Crystal  Symmetry  Case  Theory  Remark  Result
zircon-type hafnium orthosilicate  -  Si_Hf-Hᵢ pair, charge 0, spin 1/2, about C1 symmetry, nucleus: Si with 3 O at 1.68 to 1.74 Å, part of the defect and with the most spin  DD-PBE0 on HSE06 geometries  this charge is never the stable one  net spin on the atom (in its Voronoi cell) 0.558 electrons
amorphous ternary oxide containing indium and gallium in a mole ratio of 1 to 1  -  O atom (neighbours Ga at 2.00 Å (which has 4 O), In at 2.15 Å (5 O), In at 2.24 Å (6 O), In at 2.39 Å (6 O); 2.19 Å from the defect) at an O vacancy (charge +2; the missing O was bonded to 1 In and 3 Ga; nearest metals Ga at 2.2 Å, Ga at 2.3 Å, Ga at 2.3 Å, In at 2.7 Å and Ga at 3.0 Å)  LAK on r2SCAN geometries  such values missed their lab check; a learned potential made the glass  quadrupole coupling C_Q of ¹⁷O -1.76 MHz; field-gradient asymmetry η 0.56
AlN (wurtzite), Y content 33.3% of cation sites  -  (0001) film, -1% biaxial strain, Al₃₂Y₁₆N₄₈ SQS cell, homogeneous polarization switching via the h-BN-like structure  LDA  the same calculation in r2SCAN+rVV10 missed its lab check; real films switch at far lower fields  intrinsic coercive field from the path's steepest slope (forward) 32.3 MV/cm; intrinsic coercive field from the path's steepest slope (backward) 32.7 MV/cm
4H-SiC(112̄0) with an overlayer of SiO₂  -  Si vacancy (charge -1; spin moment 1 μB; 2.2 Å into the 4H-SiC from the interface; nearest its centre are C at 0.5 Å, C at 1.6 Å and C at 1.7 Å) in a stack  PBEsol on HSE06 geometries  atoms' shifts narrowly missed their lab check; one small model of the interface; includes a wider rearrangement of the stack; atoms move off their sites  initial-state Si 2p binding-energy shift caused by the defect (one atom 2.9 Å from the defect's centre, the higher in value of 2 sorts there) -0.44 eV; initial-state Si 2p binding-energy shift caused by the defect (one atom 3.0 Å from the defect's centre, the lower in value of 2 sorts there) -0.37 eV; initial-state Si 2p binding-energy shift caused by the defect (mean over 3 atoms 3.0 Å from the defect's centre, the higher in value of 2 sorts there) -0.26 eV; initial-state Si 2p binding-energy shift caused by the defect (one atom 3.1 Å from the defect's centre, the 3rd highest in value of 3 sorts there) -0.42 eV; initial-state Si 2p binding-energy shift caused by the defect (mean over 2 atoms 3.1 Å from the defect's centre, the 2nd highest in value of 3 sorts there) -0.31 eV; initial-state Si 2p binding-energy shift caused by the defect (mean over 2 atoms 3.1 Å from the defect's centre, the highest in value of 3 sorts there) -0.20 eV
wurtzite aluminium nitride  P6₃mc  Sc_Al-Hᵢ pair, charge 0, spin 1/2, about Cs symmetry, nucleus: N with 3 Al at 1.86 to 1.87 Å and 1 Sc at 2.05 Å, 2.44 Å from the atom with the most spin, mean of 2 alike  DD-PBE0 on HSE06 geometries  this charge is never the stable one  isotropic ¹⁴N hyperfine coupling a 3.90 MHz; axial ¹⁴N hyperfine coupling b (A∥ = a + 2b) 2.29 MHz; quadrupole coupling eQVzz/h of ¹⁴N -0.94 MHz; net spin on the atom (in its Voronoi cell) 0.038 electrons
α-cristobalite SiO₂(101) surface with 4.9 single silanol groups per nm²  -  O atom (in Cl3HMoO2; bonded to H, O and Mo; donating an H bond to O) of the adsorbed product of the step O-MoCl4* + H2O2 → O-MoCl3(OOH)* + HCl (earlier: MoCl5 binds at O-H and loses Cl as HCl), adsorbed at an areal density of 0.61/nm²  r2SCAN+rVV10  the product may have lower forms  bond length O-H 1.01 Å; bond length O-O 1.44 Å; bond length O-Mo 2.18 Å; hydrogen-bond length from H to its acceptor (donated to O) 1.71 Å; height above the adsorbate-free surface's top heavy atom 0.9 Å
Cr substitution at Mo paired with a neighbouring H adatom, free-standing 2D 2H-MoTe₂  -  -  r2SCAN+rVV10  the same atoms are lower as another defect; not checked against measurements  binding energy (positive if they attract) (between neutral defects) 0.63 eV
polar orthorhombic (Pca21) Hf₀.₅Zr₀.₅O₂ with Al on 6.25% of the cation sites and F on 3.12% of the anion sites  -  relaxed lattice parameters and positions (zero stress), one Hf₁₅Zr₁₅Al₂O₆₂F₂ SQS, no configurational averaging  HSE06  not checked against measurements  lattice constant a 5.274 Å; lattice constant b 5.021 Å; lattice constant c 5.066 Å
F on O's site in amorphous In-Zn oxide (In:Zn = 1:1)  -  at an O site originally bonded to Zn at 1.87 Å, Zn at 1.95 Å, In at 2.03 Å  r2SCAN  a learned potential made the glass; not checked against measurements; one site in one model  Fermi level, counted upwards from the conduction band minimum, at which the ion takes two electrons and parts into a neutral O vacancy and a distant ion (charge +1) 0.45 eV
amorphous In-Ga oxide (In:Ga = 1:5)  -  O atom (bonded to 3 Ga; 2.83 Å from the defect) at an O vacancy with one H 2.9 Å away (charge -1; as H on metal; the missing O was bonded to 4 Ga; the metals nearest to the vacant site are Ga at 1.4 Å, Ga at 1.5 Å, Ga at 2.4 Å, Ga at 3.5 Å and Ga at 3.8 Å)  r2SCAN  not checked against measurements; a learned potential made the glass; metals trap two of the electrons, and in HSE06 such forms are almost never as stable as charge +1; without the cell's charged background, about 0.2 eV higher per unit of positive charge; with the core hole its sign may differ  initial-state O 1s binding-energy shift (relative to its element's mean in the defect-free film) 0.03 eV; initial-state O 1s binding-energy shift (relative to the same atom without the defect) -0.13 eV
reaction Mo(C6H6)2* + O* → Mo(cyclo[CCHCHCHCHCH])(C6H6)* + OH* on Mo(110) precovered with 9.1 O per nm²  -  1.75 nm² of surface per periodic cell  r2SCAN+rVV10//rev-vdW-DF2  the same calculation in rev-vdW-DF2 missed its lab check on clean surfaces' barriers; the barrier may be far too high, as the path may not begin at the reactant's lowest pose  activation barrier from the separately adsorbed reactants 1.76 eV
rock-salt magnesia  -  Li_Mg-Hᵢ pair, charge 0, Cs symmetry, local vibrational mode: the 2nd highest of 2, a bend or wag of H across its bond to O  r2SCAN  -  share of the mode's kinetic energy (on the defect's H) 0.91; share of the mode's kinetic energy (on the defect's Li) 0.05; angle of the motion from a ⟨110⟩ direction (for the defect's H) 20 degrees